compound	system	theory	remark	log10 k$_∞$ at 100 °C (upper limit, k$_∞$ in cm³ molecule⁻¹ s⁻¹)	log10 k$_∞$ at 200 °C (upper limit, k$_∞$ in cm³ molecule⁻¹ s⁻¹)	log10 k$_∞$ at 300 °C (upper limit, k$_∞$ in cm³ molecule⁻¹ s⁻¹)	log10 k$_∞$ at 400 °C (upper limit, k$_∞$ in cm³ molecule⁻¹ s⁻¹)
Ta(CH$_3$)$_3$Cl$_2$ + SiCl$_2$ → Ta(SiCl$_3$)(CH$_3$)$_3$Cl (insertion, gas phase)	-	collision-limit rate theory on r2SCAN-D4//ωB97X-D3(BJ)	the same calculation in ωB97M-V missed its lab check on rates; no saddle was found, and the real rate may be far lower; may be far slower at low pressure	-9.6	-9.5	-9.5	-9.5
reaction of HfH$_3$F with H$_2$ to form HfH$_4$ and HF in the gas phase	-	collision-limit rate theory on CCSD(T)//ωB97X-D3(BJ)	the same calculation in ωB97M-V missed its lab check on rates; no saddle was found, and the real rate may be far lower	-43.0	-35.8	-31.0	-27.7
reaction of ScBrF$_2$ with HF to form ScF$_3$ and HBr in the gas phase	-	collision-limit rate theory on PW6B95-D3(BJ)//ωB97X-D3(BJ)	the same calculation in ωB97M-V missed its lab check on rates; no saddle was found, and the real rate may be far lower	-9.3	-9.3	-9.3	-9.2
gas-phase oxidative addition Ru(acac)2(CO) + SiH2Cl2 → RuH(SiHCl2)(acac)2(CO)	acac: acetylacetonate	collision-limit rate theory on ωB97M-V//ωB97X-D3(BJ)	this method missed its lab check on rates; no saddle was found, and the real rate may be far lower; may be far slower at low pressure; a second search found a slower path, over a saddle; the bond is only partly broken in the product	-9.6	-9.5	-9.5	-9.5